First-principles data

monoclinic MgHg$_{2}$Cl$_{6}$ [C2/m, #12] by LDA => calculated electronic band gap 2.13 eV
rhombohedral MoS$_{2}$ [R3m, #160], with the lattice vectors of MoSe$_{2}$ by HSE06 => calculated electronic band gap 0.83 eV
tetragonal SrCu$_{2}$Te$_{2}$ [I4/mmm, #139], -1.2% uniaxial strain parallel to [100] by r²SCAN (remark: without LO-TO splitting) => ω$_{max}$(Γ) 143 1/cm
beta-TiCu$_{3}$, -0.5% uniaxial strain parallel to [100] by r²SCAN => unit-cell edge length a 4.249 angstrom, b 5.394 angstrom, cell length c 4.386 angstrom, density ρ 7.879 g/cm³, average nearest-neighbor distance ⟨d$_{NN}$⟩ 2.518 angstrom, minimum first-shell coordination distance d$_{min}$ of Ti 2.558 angstrom
tetragonal K$_{4}$SeTe [P4/mmm, #123] by LDA => volume per atom 38.0 A^3/atom
tetragonal W$_{2}$MoPt [P4/mmm, #123] by r²SCAN => incompressibility 306 GPa
orthorhombic GeSi$_{9}$C$_{2}$ [Pmm2, #25], +2.4% uniaxial strain parallel to [100] by HSE06 => strain energy 5.871 meV/atom, uniaxial stress (tension positive) 4.601 GPa
Ga3Al2As4Sb [Imm2] by GFN1-xTB (tight binding) (remark: without LO-TO splitting) => ω$_{max}$(Γ) 360 1/cm